compound, case, theory, remark, thermochemical threshold energy at 0 K [eV]
gas-phase dissociative ionization e⁻ + GeH3Me → GeH3⁺ + CH3 + 2 e⁻, -, B2GP-PLYP-D3(BJ)//ωB97X-D3(BJ), not checked against measurements, 11.18
gas-phase dissociative ionization e⁻ + SiH2(NEt2)2 → SiH(NEt2)2 + H⁺ + 2 e⁻, -, PBE0-D3(BJ)//ωB97X-D3(BJ), not checked against measurements, 17.36
the gas-phase dissociative electron attachment e⁻ + Ti(allyl)Cl3 → TiCl3 + allyl⁻, -, ωB97M-V//ωB97X-D3(BJ), not checked against measurements, 1.15
gas-phase dissociative electron attachment e⁻ + tBuCHO → CH3C(CH2)(CH3)CHO + H⁻, "parent molecule: 2,2-dimethylpropanal", ωB97M-V//ωB97X-D3(BJ), not checked against measurements, 3.55
gas-phase dissociative electron attachment e⁻ + Sn(tBu)(NMe2) → Sn(NMe2) + tBu⁻, -, B2GP-PLYP-D3(BJ)//ωB97X-D3(BJ), not checked against measurements, 2.08
I⁻ + Fe channel in DEA to gaseous FeI, -, r2SCAN-D4//ωB97X-D3(BJ), not checked against measurements; a ground state's spin is unsure, -0.42
electron-induced dipolar dissociation of gaseous FeOBr2 into Br⁻ and FeOBr⁺, -, CCSD(T)//ωB97X-D3(BJ), not checked against measurements; some of this molecule's thresholds have a large triples correction; spin-contaminated, 8.61
gas-phase dissociative electron attachment e⁻ + Ru(allyl)Br(CO)2 → RuBr(CO)2 + allyl⁻, -, ωB97M-V//ωB97X-D3(BJ), not checked against measurements, 1.84
gas-phase reaction of Si(OH) with a free electron to produce Si and the OH⁻ anion, -, PBE0-D3(BJ)//ωB97X-D3(BJ), not checked against measurements, 3.37
gas-phase dissociative ionization e⁻ + triaz → (CH3)2CHNN⁺ (as loosely held pieces) + NiPr + 2 e⁻, "parent molecule: the neutral radical of the 1,3-diisopropyltriazenido ligand", ωB97M-V//ωB97X-D3(BJ), not checked against measurements, 8.00
gas-phase dissociative ionization e⁻ + nPrCOOH → nPr + HOCO⁺ + 2 e⁻, parent molecule: butyric acid, PBE0-D3(BJ)//ωB97X-D3(BJ), -, 12.00
gas-phase ion-pair formation e⁻ + cyclopentanone → C5H7O⁺ (SMILES O=C1[CH]CCC1) (rearranged) + H⁻ + e⁻, -, B2GP-PLYP-D3(BJ)//ωB97X-D3(BJ), not checked against measurements, 10.69
Cl-atom loss on electron ionization of gaseous CoCl2 (products: CoCl⁺ + Cl + 2 e⁻), -, CCSD(T)//ωB97X-D3(BJ), not checked against measurements, 12.97
the gas-phase dissociative ionization e⁻ + In(OiPr) → In⁺ + OiPr + 2 e⁻, -, PBE0-D3(BJ)//ωB97X-D3(BJ), not checked against measurements, 9.15
"electron-impact cleavage of gaseous [InF3]2 into the monomer cation InF3⁺, a neutral InF3 monomer and 2 outgoing electrons", -, B2GP-PLYP-D3(BJ)//ωB97X-D3(BJ), not checked against measurements, 15.30
the gas-phase dissociative electron attachment e⁻ + AlCl(OH2) → AlCl⁻ + H2O, -, ωB97M-V//ωB97X-D3(BJ), not checked against measurements, 0.30